crystal	space group	case	theory	remark	substitution energy [eV]
SnSiTe	P4/nmm	Br substituting for Te, 1 in 8	PET-OMat-S (machine-learned potential)	doubtful: it includes the strain energy of another functional's geometry	-0.98
CaSb<sub>2</sub>Zn<sub>2</sub>	P-3m1	Al substituting for Zn, substituted fraction x = 1/12	PET-OMat-S (machine-learned potential)	-	0.27
NaTlO2	R-3m	N substituting for O, 1 in 14	GGA-PBE	-	4.65
MoS<sub>4</sub>Sn	P-6m2	Ta substituting for Sn, substituted fraction x = 1/4	r²SCAN+rVV10	doubtful: it includes the strain energy of another functional's geometry	-2.53
InN<sub>6</sub>Sc<sub>5</sub>	Cmmm	Mn substituting for Sc (site 1 of 3), substituted fraction x = 1/10	GGA-PBE	-	3.95
GaO<sub>6</sub>Sc<sub>3</sub>	R-3	Pb substituting for Sc (site 1 of 2), substituted fraction x = 1/12	r²SCAN+rVV10	doubtful: it includes the strain energy of another functional's geometry	8.43
wurtzite MgO	P6<sub>3</sub>mc	Ga substituting for Mg, substituted fraction x = 1/18	MACE-MPA-0+D3(BJ) (machine-learned potential)	-	2.36
W2SSeTe2	P3m1	Sb substituting for Te (site 1 of 2), 1 in 8	LAK	doubtful: it includes the strain energy of another functional's geometry	0.95
CHfN<sub>2</sub>Zr<sub>2</sub>	P3m1	P substituting for N (next to 3 Hf and 3 Zr), substituted fraction x = 1/8	GGA-PBEsol	-	3.13
AgTaS3	Cmcm	P substituting for S (4-fold site), 1 in 18	GGA-PBEsol	-	1.39
Sc2Ge2Te5	P-3m1	Sb substituting for Te (next to 6 Ge), 1 in 20	SevenNet-l3i5 (machine-learned potential)	doubtful: it includes the strain energy of another functional's geometry	0.70
rutile-type O<sub>2</sub>Zr	-	Hf substituting for Zr, substituted fraction x = 1/8	r²SCAN	doubtful	-0.22